DFT results

r2SCAN meta-GGA predicts that tetragonal Mg4RhCu (I422) has a magnetic moment of 0.00 μB/atom.
r2SCANh predicts that rhombohedral YAgO2 (R-3m) has a magnetic moment of 0.00 μB/atom.